Calculated properties

Compound & System & Theory & Remark & Result \\
\hline
Al in place of Si at the interface of NiSi(212) on Si(001) & 1.69×10¹⁴ per cm² & HSE & a nearly equal site gives another shift; the contact is strongly strained; an idealized interface; the same calculation in r2SCAN failed its lab check & interface segregation energy E$_{seg}$ with respect to bulk Si -1.71 eV; interface segregation energy with respect to a bulk-like site in NiSi -0.20 eV; relative solute energy in bulk NiSi (solute in bulk Si taken as zero) -1.51 eV \\
NbRh/c-BN (001) Schottky contact & - & r²SCAN & - & interface energy E$_{int}$ 3.75 J/m2 \\